DFT results

zirconium monogermanide (ZrGe) (space group Cmcm), (010)-oriented surface, 5.0 Å film / r²SCAN / DOS near EF (about ±0.2 eV): 0.459 states/eV per atom
Hf2Rh6C (space group Fm-3m) / HSE / DOS near EF (about ±0.4 eV): 0.439 states/eV per atom
intermetallic HfPt₂(110) slab (space group I4/mmm), 12.1 Å film / GGA-PBEsol / γ_surf: 1.62 J/m2
InGa3N2As2 (space group P3m1) / r²SCAN / atomic volume: 17.7 Å3/atom
MgTiZn6 (space group P4/mmm), Cd substituting for Mg, 1 in 4 / vdW-DF2 / DOS near EF (about ±0.4 eV): 0.519 states/eV per atom
intermetallic Sc₃Ir₂Sn (space group P4/mmm) / HSE / DOS near EF (about ±0.2 eV): 0.251 states/eV per atom
intermetallic Ti₂Ni₃CuAl₂ (space group P3m1), Co(Ni) defect (next to 3 Al, 1 Cu, 3 Ni and 4 Ti), 1 in 12 / r²SCAN / a-axis lattice constant: 4.016 Å / lattice parameter c: 7.588 Å / ⟨d⟩ from the doped site to its 11 NNs: 2.536 Å / volumetric strain based on volume per atom: -0.072 %
intermetallic Hf₂Pd₃Ag (space group P4mm), Hf(Pd)⁰ defect (next to 1 Ag, 5 Hf and 4 Pd), 24-atom cell / HSE / DOS near EF (about ±0.4 eV): 0.380 states/eV per atom
intermetallic HfTi₃V₆Mo₄ (space group Cm) / PET-MAD-S 1.6 (machine-learned potential) / aggregate shear-wave velocity VS: 1.967 km/s / Debye characteristic temperature from elastic data: 267.2 K
intermetallic FeIr₅(010) slab (space group Cm), 6.8 Å film / HSE / DOS near EF (about ±0.2 eV): 0.582 states/eV per atom / spin polarization around the Fermi energy: -13.28 % / highest spin magnetic moment among all atomic sites: 3.664 μ_B
intermetallic TaCo₄Al₃(100) slab (space group I4/mmm), 4.1 Å film / r2SCAN+rVV10 / WF: 4.80 eV
Al₃Ga₂N₃As₂ (space group C2) / PET-OMat-S+D3(BJ) (machine-learned potential) / bulk modulus: 119 GPa